Calculated properties

TeS2 (space group C2) by r²SCAN+rVV10 → stiffness coefficient c11 16.7 GPa, stiffness coefficient c12 9.6 GPa, stiffness coefficient c13 16.6 GPa, stiffness coefficient c22 22.1 GPa, stiffness coefficient c23 18.1 GPa, stiffness coefficient c33 85.0 GPa
Ta2Nb5Ir (space group I4/mmm) by r2SCAN meta-GGA → abs. cross section per particle volume (small sphere in water, 400–700 nm) 12 μm²/μm³, abs. cross section per particle volume (small sphere in water, 700–1350 nm) 3.4 μm²/μm³
C10H18MgN12O6 (space group P-1) by r²SCAN with spin–orbit coupling → energy separation of the spin-split valence bands 0.00 meV, linear spin-splitting coefficient for holes 0.00 eV Å, conduction band spin-splitting energy 0.00 meV, spin-splitting parameter α of the conduction band 0.00 eV Å
Sr2NbVO6 (space group I4/m) by r²SCAN+U → bulk-to-shear modulus ratio 1.81, longitudinal wave velocity 7.30 km s⁻¹, transverse wave speed cT 4.12 km s⁻¹, average sound velocity 4.58 km s⁻¹, θ_Debye 589 K, theoretical minimum κL 1.6 W/m·K
Y2RhIr4Ge3 (space group P-4m2) by r2SCAN meta-GGA → ρλ along the worst axis 48.3 ×10⁻¹⁶ Ω m²
TiNi4Cu3 (space group I4/mmm) by r2SCAN meta-GGA (remark: metallic, and in good metals electrons carry most of the heat) → bulk-to-shear modulus ratio 2.74, longitudinal wave velocity 5.74 km s⁻¹, transverse wave speed cT 2.84 km s⁻¹, average sound velocity 3.19 km s⁻¹, θ_Debye 423 K, theoretical minimum κL 1.3 W/m·K
SrPtF6 (space group R-3) by r2SCAN meta-GGA → stiffness coefficient c11 24.6 GPa, stiffness coefficient c12 7.9 GPa, stiffness coefficient c13 14.6 GPa, stiffness coefficient c33 38.2 GPa, stiffness coefficient c44 19.7 GPa, stiffness coefficient c14 -6.8 GPa
VPd2Au2 (space group I4/mmm) by r2SCAN meta-GGA → mean Bader charge on vanadium atoms 1.09 e, mean Bader charge on palladium atoms -0.47 e, mean Bader charge on gold atoms -0.07 e